First-principles data

At the PET-OMAD-S (machine-learned potential) level, ordered Mg0.5Zn1.5Ag (P6/mmm) shows a mean atomic volume of 16.7 Å3/atom.